DFT results

Ag₂HfCl₆ (P3̄1m), nanosheet, 1L
functional: rVV10
E_vac − E_VBM: 7.0 eV

KNa2Sb (Fm-3m), (110) surface, 13.6 Å film
functional: GGA-PBEsol
E_vac − E_VBM: 3.3 eV